| Compound | Space group | System | Functional | Remark | Result |
|---|---|---|---|---|---|
| V2O5 | P-1 | - | HSE06+D3(BJ) | doubtful | hole mass (harmonic mean over directions) 2.503 m_e |
| In4B2N4AsP | Cm | - | GGA-PBEsol | without LO-TO splitting | highest zone-center phonon frequency 917 cm-1 |
| Cd4GeSiO8 | P2/m | +1.6% biaxial strain in the (010) plane | r²SCAN | - | theoretical band gap 1.15 eV |
| WNbSe2Te2 | P3m1 | (0001) in-plane biaxial strain of +1% | DFT-LDA | doubtful: the average over energy may be far from the value at the Fermi level itself, and can even change the other way | density of states within about 0.4 eV of the Fermi level 0.464 states/eV per atom |
| Ca2ZrO4 | I4/mmm | - | r²SCAN | - | volume 14.4 Å³/atom |
| TiWS3Se | P3m1 | on the lattice of NbWS3Se | rVV10 | - | bulk modulus 48 GPa |
| CrSrF6 | Fm-3m | - | r²SCAN | - | spin polarisation near the Fermi level 100 %; largest spin moment on one atom 1.779 μB |
| MoW2Ge2Si4 | Fmm2 | under +3% shear between [001] and [100] | PET-OMat-S (machine-learned potential) | - | energy relative to the unstrained cell 4.038 meV/atom; shear stress 3.019 GPa |
| ZnLiNaTe2 | P3m1 | ε_biax = +3% in the (0001) plane, all other strains zero | PET-OMAD-S (machine-learned potential) | - | energy relative to the unstrained cell 10.02 meV/atom; mean in-plane stress, positive in tension 1.976 GPa |
| C5H10N2Te2 | C2/c | under 4 GPa | r²SCAN+D3(BJ) | - | hole mass (harmonic mean over directions) 0.766 m_e |
| ordered ZrSe1.5Te0.5 | P-6m2 | - | rev-vdW-DF2 | - | density of states within about 0.4 eV of the Fermi level 0.511 states/eV per atom |
| GaIn4N4As | I-4m2 | - | GGA-PBEsol | - | elastic Debye temperature 284.4 K |
| ordered In0.125Al0.875As0.875P0.125 | Cm | (100) in-plane biaxial strain of +1.5% | SevenNet-0 (machine-learned potential) | - | energy relative to the unstrained cell 4.328 meV/atom; mean in-plane stress, positive in tension 1.900 GPa |
| SnCoCuSe4 | Imma | (001) in-plane biaxial strain of +2% | r²SCAN | - | energy relative to the unstrained cell 5.803 meV/atom; mean in-plane stress, positive in tension 2.162 GPa |
| Pd2La3Ge4 | C2/m | [010] axis strained uniaxially by +1% | MACE-MPA-0 (machine-learned potential) | - | energy relative to the unstrained cell 0.619 meV/atom; uniaxial stress, positive in tension 0.851 GPa |
| Ga2In2BAs5 | Imm2 | ordering with Imm2 symmetry, 60% of pairs unlike | BEEF-vdW | doubtful: it includes the strain energy of another functional's geometry | energy relative to the I-4m2 order -3.497 meV/atom |